[DD-PBE0 on HSE06 geometries] 4H-silicon carbide, F substitutional on C next to a vanadium substitutional on Si, 4H polytype, charge 0, spin 1, on the hexagonal site of Si and the quasi-cubic site of C, about Cs symmetry, nucleus: V with 1 F at 1.95 Å and 3 C at 1.99 to 2.01 Å, part of the defect and with the most spin (remark: transition-metal guests' couplings missed their lab check; the orbital term is left out, and may be large): isotropic ⁵¹V hyperfine coupling constant = -55.4 MHz, dipolar ⁵¹V hyperfine coupling T (A∥ = a_iso + 2T) = -33.8 MHz
[DD-PBE0 on HSE06 geometries] zinc-blende SiGe in F-43m, interstitial vanadium (V, which isn't a vacancy), an ordered alloy, charge +2, spin 3/2, about Td symmetry, nucleus: V with 4 Si at 2.51 Å and 6 Ge at 2.81 to 2.82 Å, part of the defect and with the most spin (remark: transition-metal guests' couplings missed their lab check; the orbital term is left out, and may be large): isotropic ⁵¹V hyperfine coupling constant = -57.0 MHz, dipolar ⁵¹V hyperfine coupling T (A∥ = a_iso + 2T) = 0.00 MHz